An O atom (bonded to 1 Al at 1.91 Å, 1 Zn at 2.05 Å and 2 In at 2.17 to 2.28 Å; 2.5 Å from the defect's centre; 0.5 Å into the amorphous InGaZn4O7 from the interface) at interstitial O (charge -2; 0.6 Å into the amorphous Al2O3 from the interface) in a stack of amorphous Al2O3 on amorphous InGaZn4O7 was studied in r2SCAN ΔSCF on HSE06 geometries (remark: atoms' shifts narrowly missed their lab check; one small model of the interface; includes a wider rearrangement of the stack), where its O 1s binding energy shift relative to the average inside the defect-free amorphous InGaZn4O7 equals -0.41 eV. An O atom (in C5H7O2; bonded to C, and to 3 W of the surface) of the adsorbed product of the step Cu(acac)2 → Cu(acac)* + acac* on bare W(110) surface (at a coverage of 0.88/nm²) was studied in r2SCAN ΔSCF on r2SCAN+rVV10 geometries (remark: not checked against measurements; the product may have lower forms), where its work-function-corrected O 1s binding energy shift vs. O with 2 bonded H neighbours in H2O vapour (Φ of the adsorbate-free surface added) equals -2.86 eV, its O 1s binding-energy shift excluding final-state relaxation, with the pre-adsorption surface work function added (reference: O bonded to 2 H in gas-phase H2O) equals 2.78 eV and its final-state (FS) term of the O 1s CLS (ref. O bound to 2 H in H2O gas, adsorbate-free surface WF added) equals -5.64 eV. Within LAK ΔSCF on r2SCAN geometries, an O atom (neighbours Ga at 1.78 Å (which has 4 O), Ga at 1.84 Å (4 O), In at 2.25 Å (6 O); 3.31 Å from the defect) at an O vacancy holding one H (charge -1; as H on metal; the missing O was bonded to 3 Ga; nearest metals Ga at 2.0 Å, Ga at 2.0 Å, Ga at 2.6 Å, In at 3.2 Å and Ga at 3.3 Å) in amorphous In-Ga oxide (In:Ga = 1:2) (remark: not checked against measurements; a learned potential made the glass; metals trap two of the electrons, and in HSE06 such forms are almost never as stable as charge +1; without the cell's charged background, about 0.2 eV higher per unit of positive charge) is found to have a core-electron binding energy shift ΔCEBE of O 1s from the O mean in the defect-free film of 0.26 eV. Within LAK ΔSCF on r2SCAN geometries, an O atom (neighbours In at 2.07 Å (which has 4 O), In at 2.11 Å (5 O), In at 2.14 Å (5 O); 2.1 Å from the defect) at an O vacancy (charge +2; the missing O was bonded to 4 In; nearest metals In at 2.2 Å, In at 2.6 Å, In at 2.7 Å, In at 2.8 Å and In at 3.6 Å) in In2O3 in the amorphous state (remark: not checked against measurements; a learned potential made the glass; includes a lasting rearrangement of the glass; without the cell's charged background, about 0.2 eV higher per unit of positive charge) is found to have a core-electron binding energy shift ΔCEBE of O 1s from the O mean in the defect-free film of 0.60 eV. An O atom (bonded to 1 C at 1.18 Å; bonded to the added C; 2.0 Å into the amorphous SiO2 from the interface) at interstitial C (charge -1; spin moment 1 μB; 1.1 Å into the amorphous SiO2 from the interface) in a stack of SiO2/4H-SiC(1-100) was studied in PBEsol ΔSCF on HSE06 geometries (remark: atoms' shifts narrowly missed their lab check; one small model of the interface; the mean of any spin-split line; includes a wider rearrangement of the stack; atoms move off their sites), where its O 1s chemical shift relative to the same atom in the absence of the defect equals -0.24 eV. Within HSE06 ΔSCF on r2SCAN geometries, an O atom (neighbours In at 2.08 Å (which has 5 O), In at 2.09 Å (5 O), In at 2.24 Å (6 O); 2.63 Å from the defect) at an O vacancy (charge +2; the missing O was bonded to 2 In and 1 Ga; nearest metals Ga at 2.1 Å, In at 2.3 Å, In at 2.4 Å, In at 3.4 Å and In at 3.6 Å) in amorphous InGaO_x (In/Ga = 2/1) (remark: not checked against measurements; a learned potential made the glass; without the cell's charged background, about 0.2 eV higher per unit of positive charge) is found to have a core-electron binding energy shift ΔCEBE of O 1s from the O mean in the defect-free film of -0.16 eV. An O atom (neighbours Zn at 1.98 Å (which has 4 O), In at 2.19 Å (5 O), In at 2.30 Å (4 O), In at 2.34 Å (6 O); 3.65 Å from the defect) at an O vacancy (charge 0; the missing O was bonded to 2 In and 2 Zn; nearest metals Zn at 1.5 Å, In at 1.9 Å, In at 2.0 Å, Zn at 2.9 Å and Zn at 3.5 Å) in non-crystalline In–Ga–Zn oxide with [In]:[Ga]:[Zn] = 5:1:3 was studied in r2SCAN ΔSCF (remark: not checked against measurements; a learned potential made the glass; the structure isn't a minimum in HSE06), where its core-electron binding energy shift ΔCEBE of O 1s from the O mean in the defect-free film equals -0.23 eV. Within HSE06 ΔSCF on r2SCAN geometries, an O atom (neighbours Zn at 1.92 Å (which has 5 O), Zn at 1.94 Å (4 O), In at 2.15 Å (4 O); 3.05 Å from the defect) at an O vacancy holding one H (charge +1; as H on metal; the missing O was bonded to 3 In; nearest metals In at 1.7 Å, In at 2.0 Å, In at 3.3 Å, Zn at 3.5 Å and In at 3.6 Å) in amorphous InZnO_x (In/Zn = 2/1) (remark: not checked against measurements; a learned potential made the glass; includes a lasting rearrangement of the glass; without the cell's charged background, about 0.2 eV higher per unit of positive charge) is found to have a core-electron binding energy shift ΔCEBE of O 1s from the O mean in the defect-free film of -0.61 eV.